Simulation summary

HSE06+D3 gives SnPt2S4Se2 [P3m1, No. 156] (+1.5% biaxial strain in the (0001) plane) a computed direct gap Eg,dir of 1.585 eV, a strain energy Es of 5.550 meV per atom and a ⟨σ∥⟩ (tension positive) of 2.826 GPa.
B1WC predicts that In2GaAlSe4 [I-4, No. 82] has a computed direct gap Eg,dir of 2.432 eV.